Computed values

We ran SevenNet-l3i5 (machine-learned potential) on TiGe2O6 (C2) and found that its ΔH_f is -2.09 eV atom⁻¹.